Calculated properties

With BEEF-vdW, we obtain for Cu$_{4}$Y [I4/mmm, tetragonal] (remark: doubtful: it includes the strain energy of another functional's geometry) an enthalpy of formation of -0.14 eV per atom.